DFT results

We ran r2SCAN on Mn(BH4)2 (space group P-4n2) and found that its elastic shear modulus is 10.0 GPa, its elastic modulus (E) is 27.1 GPa, its Poisson's ratio ν is 0.36, its theoretical density is 1.54 g/cm3, its bulk modulus (K) is 31.1 GPa and its Ranganathan–Ostoja-Starzewski anisotropy index is 1.8.
We ran r2SCAN on monoclinic Zr₄CoCuP₂ (space group Pm) and found that its elastic shear modulus is 91.3 GPa, its elastic modulus (E) is 228 GPa, its Poisson's ratio ν is 0.25, its theoretical density is 6.75 g/cm3, its bulk modulus (K) is 151 GPa and its Ranganathan–Ostoja-Starzewski anisotropy index is 0.23.
When hexagonal Ta₄GeC₂P (space group P6̄m2) is calculated with r2SCAN, the elastic shear modulus is 140 GPa, the elastic modulus (E) is 352 GPa, the Poisson's ratio ν is 0.25, the theoretical density is 12.8 g/cm3, the bulk modulus (K) is 239 GPa and the Ranganathan–Ostoja-Starzewski anisotropy index is 0.56.
We ran r2SCAN on monoclinic Sr₃In₂Ge₄ (space group C2/m) and found that its elastic shear modulus is 28.2 GPa, its elastic modulus (E) is 70.5 GPa, its Poisson's ratio ν is 0.25, its theoretical density is 5.40 g/cm3, its bulk modulus (K) is 46.2 GPa and its Ranganathan–Ostoja-Starzewski anisotropy index is 0.68.